Computed values

Ru2PbSrO6 (space group Pmma), Pmma atomic arrangement with 33% mixed pairs; r²SCAN+rVV10 (remark: doubtful: it includes the strain energy of another functional's geometry); relative energy E_rel (reference: Imm2 ordering): 2.088 meV per atom
TiRuBa2O6 (space group P4/mmm); GGA-PBE; calculated band gap: 0.00 eV